Formula	Symmetry	Case	Functional	Result
chalcopyrite ZnGeP2	I-42d	+1.12% shear strain between [100] and [001]	GGA-PBEsol	energy relative to the unstrained structure 0.509 meV per atom; shearing stress (τ) 0.740 GPa
Cs4ZnP2	R-3m	-0.8% biaxial strain parallel to (0001)	r2SCAN meta-GGA	energy relative to the unstrained structure 0.577 meV per atom; half-trace of the in-plane stress tensor (compression negative) -0.270 GPa